Computed values

crystal & space group & system & functional & remark & result & experiment \\
\hline
AlSb & F-43m & - & GW (G0W0 from PBE) & - & theoretical electronic band gap 1.70 eV & band gap = 1.62 eV (300 K) \\
chalcopyrite AGSe & I4̄2d & - & DFT (r2SCAN) & - & minimum optical phonon frequency ω_min at the Γ point (imaginary modes negative) 24.81 cm^-1 & - \\
FeMn₃P₄O₁₆ & Pm & - & DFT (r2SCAN) & - & maximum atom-resolved spin moment 4.170 μ_B & - \\
rock-salt PbTe & Fm-3m & +1% biaxial strain in the (001) plane & PET-OMat-S (machine-learned potential) & - & strain energy Es 2.145 meV per atom; average in-plane stress (tensile positive) 0.945 GPa & - \\
AlGa₂ScN₄ & P4̄2m & P = 16 GPa & DFT-PBEsol & without LO-TO splitting & highest phonon wavenumber at q = 0 (without LO–TO splitting) 749 cm^-1 & - \\
Pb₂SSe & Amm2 & - & DFT-PBE & doubtful: it includes the strain energy of another functional's geometry & formation energy per atom -0.50 eV atom⁻¹ & - \\
AgYNF & P3m1 & - & PBE+D3(BJ) & - & formation energy per atom -0.98 eV atom⁻¹ & - \\
Al₂PAs & R3m & - & BLYP & - & V/N 23.0 Å3/atom & - \\